compound; symmetry; functional; result
Ga₂SeO₆; P4₂/mnm, no. 136; r2SCAN; "me* in the ab plane 0.28 mₑ; electron effective mass along [001] 0.24 mₑ"
MnRh₂Ir; I4/mmm, no. 139; r2SCAN; volume 13.8 Å^3/atom